First-principles data

r2SCAN run on L12 Ag₃In, vanadium-for-Ag substitution, 1 in 24 (remark: doubtful) finished: substitution energy = 0.74 eV
r2SCAN run on V2Mo2Ge3Si5 (Amm2), Mn substituting for V (next to 3 Ge and 7 Si), 1 in 6 finished: substitution energy = 0.96 eV
r2SCAN run on Ti5Al2C3 (R-3m), Ge substituting for Al, 1 in 8 finished: substitution energy = -0.51 eV
r2SCAN run on thallium zirconium telluride Tl₄ZrTe₄ (C2/m), I-for-Te substitution (next to 4 Tl and 2 Zr), 1 in 12 finished: substitution energy = -0.11 eV
rMS-RPBEl run on W₄Ag intermetallic (I4/m), Au-for-Ag substitution, 1 in 5 (remark: doubtful: it includes the strain energy of another functional's geometry) finished: substitution energy = -0.77 eV
SevenNet-l3i5 (machine-learned potential) run on iridium bismuth oxide IrBi₃O₇ (Cmcm), Cl-for-O substitution (site 2 of 4), 1 in 28 finished: substitution energy = 1.72 eV
PBEsol run on L11 PtCu (R-3m), Pb substituting for Pt, 1 in 16 finished: substitution energy = 1.51 eV
LDA run on yttrium indium tin carbide Y₄InSnC₂ (P6̄m2), Si-for-In substitution, 1 in 4 (remark: doubtful: it includes the strain energy of another functional's geometry) finished: substitution energy = 0.32 eV
r2SCAN run on barium calcium silver arsenide BaCaAg₂As₂ (P3̄m1), Au-for-Ag substitution, 1 in 8 finished: substitution energy = -0.35 eV
HSE06 run on yttrium silver silicide YAg₂Si₂ (I4/mmm), Ca-for-Y substitution, 1 in 5 finished: substitution energy = 0.78 eV
vdW-DF2 run on scandium carbide Sc₂C (P3̄m1), Re-for-Sc substitution, 1 in 18 finished: substitution energy = 1.07 eV
r2SCAN run on ScCd3InO6 (R3m), Au substituting for Cd (site 2 of 3), 1 in 12 finished: substitution energy = 3.67 eV
PBEsol run on CaMg2MnSe4 (Fmmm), As substituting for Se (next to 1 Ca, 4 Mg and 1 Mn), 1 in 16 finished: substitution energy = 1.81 eV
PET-OMat-S (machine-learned potential) run on Hf3Ni4Si4 (Immm), Zr substituting for Hf (6-fold site), 1 in 9 finished: substitution energy = -0.31 eV
rVV10 run on Au₂Ag₇ intermetallic (P6̄2m), Pt-for-Ag substitution (11-fold site), 1 in 21 (remark: doubtful: it includes the strain energy of another functional's geometry) finished: substitution energy = -0.05 eV
LDA run on Pd₁₂CuIn₃ intermetallic (P4/mmm), Hg-for-In substitution (site 1 of 2), 1 in 6 (remark: doubtful: it includes the strain energy of another functional's geometry) finished: substitution energy = 1.29 eV
r2SCAN run on Ga₄BAs₅ (I4̄), Se-for-As substitution (next to 4 Ga), 1 in 15 finished: substitution energy = 0.83 eV
PBEsol run on potassium actinium bismuth selenide K₂AcBiSe₄ (P2/m), Sr-for-Ac substitution, 1 in 4 finished: substitution energy = 1.92 eV
OFR2 run on Rh7Pd (Fm-3m), Cd substituting for Pd, 1 in 4 (remark: doubtful: it includes the strain energy of another functional's geometry) finished: substitution energy = 0.23 eV
SevenNet-l3i5+D3(BJ) (machine-learned potential) run on orthorhombic SiSe2 (Ibam), Pd substituting for Si, 1 in 16 finished: substitution energy = 2.03 eV
HSE06 run on magnesium tantalum manganese nitride Mg₄Ta₃MnN₈ (R3̄m), C-for-N substitution (next to 3 Mg and 3 Ta), 1 in 16 (remark: doubtful: it includes the strain energy of another functional's geometry) finished: substitution energy = 1.78 eV
r2SCAN run on TaMn₄Rh intermetallic (F4̄3m), Ti-for-Mn substitution, 1 in 16 finished: substitution energy = -0.34 eV
r2SCAN run on Cu₂MnGeSe₄ (I4̄2m), Ag-for-Cu substitution, 1 in 8 (remark: doubtful: it includes the strain energy of another functional's geometry) finished: substitution energy = 0.33 eV
r2SCAN+SOC run on tantalum niobium vanadium carbide Ta₃NbV₂C₆ (P4mm), Ti-for-vanadium substitution (site 1 of 2), 1 in 8 (remark: doubtful: it includes the strain energy of another functional's geometry) finished: substitution energy = -1.37 eV
r2SCAN run on Ba2SrS3 (P-3m1), La substituting for Ba, 1 in 18 (remark: doubtful) finished: substitution energy = 0.21 eV
r2SCAN run on tin sulfide SnS₂ (I4₁/amd), Pd-for-Sn substitution, 1 in 8 finished: substitution energy = 0.63 eV
HSE06 run on lanthanum zinc germanide La₂ZnGe (Fm3̄m), Ca-for-La substitution, 1 in 16 finished: substitution energy = 0.31 eV
SevenNet-l3i5+D3(BJ) (machine-learned potential) run on cesium rubidium gold phosphide CsRbAuP (P2₁/m), K-for-Rb substitution, 1 in 8 finished: substitution energy = -0.04 eV
SevenNet-l3i5 (machine-learned potential) run on Sc4AgZn2In (R-3m), Ga substituting for Zn, 1 in 8 finished: substitution energy = -0.52 eV
HSE06 run on wurtz-stannite Cu₂ZnSiS₄, Ca-for-Cu substitution, 1 in 8 (remark: doubtful: it includes the strain energy of another functional's geometry) finished: substitution energy = -0.40 eV
PET-OMat-S (machine-learned potential) run on Ta2W3Mo4 (P-3m1), Fe substituting for Mo (next to 1 Mo, 3 Ta and 4 W), 1 in 16 finished: substitution energy = 0.92 eV
r2SCAN run on scandium gallium aluminum nitride ScGa₂AlN₄ (Amm2), Se-for-N substitution (next to 1 Al, 2 Ga and 1 Sc), 1 in 16 finished: substitution energy = 3.28 eV